First-principles data

Within RPBE + dilute-defect thermodynamics, Pt₂Al₃ [P3̄m1] (off-stoichiometric, +0.2 at.% Al) (remark: the same calculation in r2SCAN missed its lab check on diffusion in compounds) is found to have a Q_eff (Al vacancy, ∥ c, 300 °C), formation plus migration of 3.24 eV and an apparent activation energy for diffusion parallel to c by the Al interstitial mechanism at 300 °C, formation and migration energies combined of 1.26 eV.
The etch step (*Si)3Si• + XeF2(g) → (*Si)3SiF + XeF(g) (the dangling bond taking F from XeF2) on H-terminated Si(111) (one H per surface Si atom) (lateral cell size: 1.15 nm²) was studied in r²SCAN+rVV10 (remark: its k-points omit Γ, so the gap may be too wide), where its energy of the highest occupied state of the initial slab, referenced to vacuum equals -5.06 eV and its lowest unoccupied orbital energy of the initial slab on the absolute vacuum scale equals -3.96 eV.
A15 V₃Co (structure optimized with r2SCAN) was studied in HSE06, where its ρ₀λ product (constant mean free path approximation) equals 16.1 ×10⁻¹⁶ Ω m².
Within RPBE//rev-vdW-DF2, the reaction MoCp2* → Mo(Cp)* + (Cp)* on Mo(111) (remark: this method puts whole depositions too far uphill) is found to have a reaction energy with each species adsorbed separately of -1.24 eV.
Within ωB97M-V/SMD//B3LYP-D4 with 12 explicit outer waters, the addition of one electron and one H⁺ to [MoO₂(OH)(H₂O)₃]⁺ to give [MoO(OH)₂(H₂O)₃]⁺ in aqueous solution (remark: the method's mean absolute error on like measurements is 0.19 V) is found to have a standard reduction potential vs. SHE of 0.33 V.
An O atom (neighbours Ga at 1.92 Å (which has 4 O), In at 2.15 Å (5 O), Ga at 2.18 Å (5 O), In at 2.19 Å (5 O); 2.5 Å from the defect) at an O vacancy (charge +2; the missing O was bonded to 1 In and 2 Ga; nearest metals In at 2.2 Å, Ga at 2.7 Å, Ga at 2.8 Å, In at 3.3 Å and Ga at 3.5 Å) in a-InGaZnO (In:Ga:Zn = 1:4:1) was studied in r2SCAN (remark: such values missed their lab check; a learned potential made the glass; the sign means little, as η is near 1), where its ¹⁷O QCC (C_Q) equals -3.56 MHz and its electric-field-gradient (EFG) asymmetry η equals 0.92.
Within PBE0-D4//rev-vdW-DF2, solid Bi(Me)3 (molecular crystal, SG P1̄, 2 f.u./primitive cell) (remark: the same calculation in rev-vdW-DF2 missed its lab check on differences between like compounds; melting and decomposition are ignored; this method overstates metal-organics' vapor pressures, on average over tenfold) is found to have a log₁₀(P_sat/Pa) at -125 °C of -3.5, a log₁₀(P_sat/Pa) at -75 °C of 0.9, a log₁₀(P_sat/Pa) at -25 °C of 3.5, a log₁₀(P_sat/Pa) at 25 °C of 5.2 and a temperature at which the vapour pressure of the solid reaches 1 Torr of 219 K.
an antiparallel SnS₂ homobilayer with the stacking sequence AbC AcB (under -2% biaxial strain, stacking listed bottom to top, anions in uppercase) was studied in LDA (remark: not checked against measurements), where its valence band edge Ev relative to the vacuum above the top surface equals -6.634 eV and its CBM vs. vacuum (top surface) equals -5.406 eV.
Within HSE06 on r²SCAN geometries, an In atom (bonded to 5 O and 1 H; to 5 O without the defect; 1.92 Å from the defect) at interstitial H (charge -1; as H on metal; nearest metals In at 1.9 Å, In at 1.9 Å, Zn at 2.7 Å, In at 3.2 Å and In at 3.3 Å) in amorphous In-Ga-Zn oxide (In:Ga:Zn = 3:2:1) (remark: such values missed their lab check, which had only other elements; a learned potential made the glass; usually not the lowest form at this charge) is found to have a ¹¹⁵In NMR quadrupolar coupling parameter C_Q of 199 MHz.
Within HSE06 on r²SCAN geometries, an O atom (bonded to 2 In and 2 Zn at 1.95 to 2.14 Å) in amorphous In-Ga-Zn oxide (In:Ga:Zn = 1:1:2) (defect-free, quenched sample 5) (remark: such values missed their lab check; a learned potential made the glass) is found to have a ¹⁷O QCC (C_Q) of -3.61 MHz.
Within r2SCAN, the V_Ti–S complex in TiN (titanium nitride) [Fm3̄m] (S at a site neighboring 2 N) is found to have a Bader charge on S of 0.12 e and a S Bader volume of 12.8 Å3.
An In atom (bonded to 6 O; to 5 O without the defect; 2.69 Å from the defect) at interstitial H (charge +1; as a hydroxyl; nearest metals Ga at 2.5 Å, Ga at 2.6 Å, In at 2.6 Å, In at 2.7 Å and In at 2.7 Å) in a-InGaZnO₄ (cooling rate 3 K/ps) was studied in r2SCAN (remark: not checked against measurements; a learned potential made the glass; without the cell's charged background, about 0.2 eV higher per unit of positive charge; with the core hole its sign may differ), where its initial-state chemical shift of the In 1s binding energy from its mean in the defect-free film equals -0.01 eV and its In 1s binding energy shift in the initial-state approximation, relative to the same atom without the defect equals 0.23 eV.
Within r²SCAN+rVV10, B4 Al₀.₇₅Sc₀.₂₅N with 8.33% P occupancy of the anion site (zero stress, single Al₃₆Sc₁₂P₄N₄₄ SQS, monodomain state) (remark: not checked against measurements) is found to have an elastic stiffness C11 of 310 GPa, an elastic stiffness C12 of 149 GPa, an elastic stiffness C13 of 111 GPa, an elastic stiffness C33 of 248 GPa and an elastic stiffness C44 of 97 GPa.
Within G₀W₀@r²SCAN + r²SCAN+rVV10 relaxation energies, Au on Mo's site in 2H-MoS2 [P63/mmc] (remark: spin-orbit coupling matters here, and is left out; less sure for a partly filled d or f shell; a doubtful quasiparticle; not converged with the cell's size; not checked against measurements) is found to have an acceptor ionization energy (0/1-) of 0.81 eV.
Within r²SCAN+rVV10 + SOC, Y_S defect in a free-standing 2H-WS₂ monolayer (remark: such values missed their lab check) is found to have a (1+/0) level relative to the valence band maximum of 0.24 eV, a donor ionization energy (1+/0) of 1.47 eV, an absolute (+1/0) transition level (vacuum level = 0) of -5.48 eV, an acceptor ionization energy (0/1-) of 1.40 eV, a (0/1-) level's depth below the conduction band minimum of 0.32 eV and an absolute (0/-1) transition level (vacuum level = 0) of -4.33 eV.
the gas-phase protolysis PtCl2(CO)2 + HN(CH3)2 → Pt(N(CH3)2)Cl(CO)2 + HCl was studied in PW6B95-D3(BJ)//ωB97X-D3(BJ) (remark: the same calculation in ωB97M-V missed its lab check on transition metals' reaction enthalpies), where its enthalpy of reaction at 298 K equals 84.3 kJ/mol.
Within HSE06 on r²SCAN geometries, an O atom (bonded to 2 In and 1 Zn; 3.38 Å from the defect) at an O vacancy holding one H (charge -1; as H on metal; the missing O was bonded to 3 In; nearest metals In at 1.4 Å, In at 2.1 Å, In at 2.3 Å, Zn at 2.9 Å and Zn at 3.3 Å) in amorphous In-Ga-Zn oxide (In:Ga:Zn = 4:2:3) (remark: such values missed their lab check; a learned potential made the glass; it may ionize in a larger cell; metals trap two of the electrons, and in HSE06 such forms are almost never as stable as charge +1) is found to have a ¹⁷O QCC (C_Q) of 5.09 MHz.
Within HSE06, a Si dangling bond (backed by three Si) near the interface of HfO2/SiO2 on Si(001) (0.6 Å into the Si from interface 4, the lower (001) face of Si against SiO2, total charge 0, reaction: Si-F + H2O → Si-OH + HF) (remark: one path at one site in one model; not checked against measurements) is found to have an EIS − [E(neutral passivated site) + E(H₂O, gas)] of 0.44 eV, a TS energy vs. isolated neutral passivated site + H₂O(g) of 1.77 eV and an EFS relative to isolated neutral passivated site + H₂O(g) of 0.77 eV.
Within rev-vdW-DF2, Mo(N(CH3)2)2(NH2) adsorbed on Mo/N-terminated β-Mo2N(001) (remark: this method missed its lab check) is found to have a formation energy relative to Mo(s), CH₄(g), NH₃(g) and H₂(g) of 1.25 eV.
Within LAK, the Si_Hf substitutional defect in the TiN(001)/m-HfO₂(010)/TiN(001) heterostructure with 7.5 O/nm² in excess (monoclinic HfO₂ region, 3.4 Å away from the last atomic plane of the electrode at interface 1, bonded to 7×O, 9.4×10¹³ cm⁻²) (remark: one site in one model; the defect moves or rebonds away from this site) is found to have a Bader electron transfer from the defect to the electrode of 0.01 and a Bader effective charge of the Si atom (negative = electrons gained) of 3.34 e.
TiOCl⁺ formation from gas-phase TiOCl₂ (e⁻ + TiOCl₂ → TiOCl⁺ + Cl + 2e⁻) was studied in B2GP-PLYP-D3(BJ)//ωB97X-D3(BJ) (remark: not checked against measurements), where its thermochemical threshold at 0 K equals 12.51 eV.
an interstitial N2 molecule in amorphous Ga-Zn oxide (Ga:Zn = 2:1) (charge 0, as an N2 molecule, with N bonded to Zn at 2.32 Å, and N bonded to Zn at 2.35 Å, Zn at 2.45 Å) was studied in r2SCAN (remark: a learned potential made the glass), where its nitrogen–nitrogen bond length equals 1.098 Å, its highest local vibrational mode frequency of the defect (harmonic, frozen host) equals 2326 cm-1 and its mean QTAIM charge of those N atoms equals -0.06 e.
the SiH₃⁻ + Ga(SiH₃) fragmentation channel in DEA to gaseous Ga(SiH₃)₂ was studied in r²SCAN-D4//ωB97X-D3(BJ) (remark: not checked against measurements), where its thermochemical threshold at 0 K equals 0.29 eV.
The Hᵢ–C_{Ge} pair in diamond-cubic germanium (at the measured lattice, charge -1, C3v symmetry, local vibrational mode: the 4th highest of 4) was studied in r2SCAN, where its change in harmonic wavenumber upon deuteration at the defect's H site equals -12.8 cm-1, its harmonic isotopic frequency ratio ω_H/ωD (D substituted for the H atom of the defect) equals 1.033 and its harmonic vibrational frequency shift on substituting ¹³C for the defect's ¹²C equals -13.5 cm-1.
Within r²SCAN+rVV10, the etch reaction NiCl2(s) + 2 Hhfac(g) → Ni(hfac)2(g) + 2 HCl(g) of NiCl₂(s) [R-3m] (remark: a structure isn't fully relaxed; another spin state is close in energy) is found to have an overall reaction energy per atom removed of 1.68 eV.
Within HSE06 ΔSCF on r²SCAN geometries, the P_{Si}–C_{Si} pair in beta-silicon nitride [P6₃/m] (charge +1, atom: C with 3 N at 1.38 to 1.41 Å, part of the defect) (remark: such values missed their lab check) is found to have a C 1s core-level binding energy shift relative to substitutional C on the Si site in charge state 0 of 0.18 eV.
Within PBEsol on HSE06 geometries, C_{O} in ferroelectric orthorhombic hafnium oxide (charge +3, spin 1/2, on the O site with 4 Hf at a mean 2.18 Å, about C1 symmetry, nucleus: Hf with 6 O at 2.05 to 2.18 Å and 1 C at 2.35 Å, 2.35 Å from the atom with the most spin) (remark: the electron may be partly the host's own; the isotropic part lacks core polarization) is found to have an A_iso(¹⁷⁷Hf) of 6.39 MHz and a ¹⁷⁷Hf anisotropic hyperfine parameter b (A∥ = a + 2b) of 4.10 MHz.
Within G₀W₀@r²SCAN + r²SCAN relaxation energies, Tiᵢ in α-gallium oxide (remark: a lower state may be missing; less sure for a partly filled d or f shell; an unsure finite-size correction; a charge may not be stable; the host's gap may be too narrow; not converged with the cell's size; not checked against measurements) is found to have a (3+/2+) level relative to the valence band maximum of 3.99 eV.
Within r2SCAN, gadolinium-doped ZrO₂ in the polar Pca2_1 phase, Gd on 6.25% of cation sites with compensating V_O on 1.56% of O sites (film orientation (001), biaxial strain 0%, one Zr₃₀Gd₂O₆₃ SQS, switching path: uniform, via tetragonal) (remark: not checked against measurements) is found to have a ferroelectric switching barrier of 27.7 meV per formula unit, a ΔE between final and initial polarization states, E_final − E_initial, with dopants kept on their original sites of 15.7 meV per formula unit and a ½ΔP on switching, c-axis component of 46.0 μC/cm².
Within RPBE at r²SCAN's lattice, the N_{C}–C_{Si} pair in 4H-silicon carbide (4H polytype, charge +1, Cs symmetry, local vibrational mode: the highest of 3) (remark: may lie within the host's longitudinal optical band) is found to have a ν_harm of 1009 cm-1.
The reaction O-H* + MoCl5 → O-MoCl4* + HCl at a full inhibitor layer of (dimethylamino)trimethylsilane (bound by SiMe3(NMe2) + H* → SiC3H9* + C2H7N; 3.0 per nm²), less one molecule per cell, on hydroxylated monoclinic ZrO₂(1̄11) with 4.5 bridging OH nm⁻² (1.33 nm² periodic slab model) was studied in r²SCAN+rVV10 (remark: not checked against measurements), where its energy of the adsorbed products relative to the separated reactants equals -1.97 eV and its reaction energy including product desorption, relative to the separated reactants equals -2.06 eV.
Within r2SCAN, the Σ39 (111) twist grain boundary in fcc Rh (remark: this method missed its lab check) is found to have a specific grain boundary energy of 0.673 J m⁻² and an excess volume per unit interface area of 0.11 Å.